| Compound | Space group | System | Functional | Remark | Result |
|---|---|---|---|---|---|
| trigonal Ru-Ir-Ni compound Ru3Ir2Ni (11-20) | P3m1 | 5.4 Å thick layer | HSE06 | - | density of states within about 0.2 eV of the Fermi level 0.978 states/eV per atom |
| orthorhombic strontium copper oxide (Sr2CuO3) | Immm | substitutional hydrogen on the oxygen site (next to 2 Cu), 6.67% H doping | TM | - | density of states within about 0.4 eV of the Fermi level 0.157 states/eV per atom |
| tetragonal gadolinium cobalt boride (GdCo2B2) | I4/mmm | - | r2SCAN | - | formation energy -0.50 eV per atom |
| orthorhombic Ti-Mo-Rh compound Ti3MoRh (001) | Cmcm | 6.6 Å thick layer | HSE06 | - | computed band gap 0.00 eV |
| Tl2ReCl6 | Fm-3m | - | PBEsol | not the ground state | largest spin moment on one atom 1.874 μB |
| tetragonal Pt-Au compound Pt5Au (110) | P4/mmm | 3.9 Å thick layer | HISS | - | work function 5.86 eV |
| trigonal In5BN3P3 | P3m1 | substitutional magnesium on the indium site (site 4 of 5), 20% Mg doping | TM | - | density of states within about 0.4 eV of the Fermi level 0.284 states/eV per atom |
| trigonal Ga5Al3Te3Se5 | P3m1 | substitutional bismuth on the selenium site (site 5 of 5), on 1 of 15 sublattice sites | PET-OMAD-S+D3(BJ) (machine-learned potential) | - | substitution energy 1.65 eV |
| orthorhombic barium selenide (BaSe3) | Cmcm | substitutional arsenic on the selenium site (5-fold site), on 1 of 24 sublattice sites | r2SCAN | - | lattice constant a 8.410 Å; lattice constant b 10.82 Å; lattice constant c 6.044 Å; mean distance from the doped site to its nearest neighbour 2.324 Å; change in volume per atom 0.208 % |
| D022 TaAl3 | - | substitutional scandium on the tantalum site, on 1 of 9 sublattice sites | PBEsol | - | density of states within about 0.4 eV of the Fermi level 0.229 states/eV per atom |
| orthorhombic Ag2SiTe3 (010) | Imm2 | 19.4 Å thick layer | SCAN | - | computed band gap 0.00 eV |
| MgSc2InN | P4/mmm | C substituting for N, 1 in 8 | r2SCAN | - | substitution energy 2.57 eV |
| tetragonal Mo-Ir compound MoIr2 | I4_1/amd | - | rev-vdW-DF2 | - | computed band gap 0.00 eV |
| tetragonal Hf-Ta-Ir compound HfTa4Ir5 (110) | P4/mmm | 6.1 Å thick layer | HSEsol | - | work function 4.62 eV |
| Ta2WGe3Si3 | C2 | - | optB88-vdW | - | density of states within about 0.4 eV of the Fermi level 0.301 states/eV per atom |
| monoclinic Fe-Co-Pd-Ni compound Fe6Co4PdNi | P2/m | neutral palladium-on-cobalt antisite (site 1 of 2), 24-atom host supercell, chemical potentials taken from the elemental phases | PBEsol | - | formation energy 0.42 eV |